{"compound": "yttrium indium nitride (YInN2)", "space_group": "P4/mmm", "method": "PBEsol", "cell volume per atom [Å3/atom]": 13.6}
{"compound": "InAlAsN", "space_group": "Pmm2", "system": "(001)-plane biaxial strain: -1.5%", "method": "PBE+D3", "average band velocity magnitude at E_F [10⁵ m/s]": 7.202}